When the GeF3-SnH3 + CH3C(O)OOH reaction in water (Ge-Sn bond oxidation, cluster model of GeSn) (3 more waters included explicitly, 1 mol dm⁻³ etchant, oxidation proceeds stepwise) is calculated with PBE0-D3(BJ)/SMD//B3LYP-D4 (remark: this method missed its lab check; the change with temperature is unreliable), the per-bond log10 TST rate (rate in s⁻¹) for 1 M etchant at T = 80 °C is -0.6.